We ran r2SCAN+rVV10 on SrB2O4 (space group Pbcn) and found that its G is 40 GPa and its Young's modulus is 103 GPa.
We ran r²SCAN on the (21-31) surface of Sc3AlO6 (space group R-3) and found that its ionization potential is 6.06 eV.
When Ba2Ni7S2Sb8Sc8 (space group P-4m2) is calculated with r²SCAN, the G is 52 GPa and the Young's modulus is 128 GPa.
When CuLiLu2Se4 (space group P2/m) is calculated with r2SCAN+rVV10, the hydrogenic donor ionization energy E_D is 26.5 meV, the effective Bohr radius of a hydrogenic donor is 17.1 angstrom and the static dielectric constant for point-charge screening is 15.8.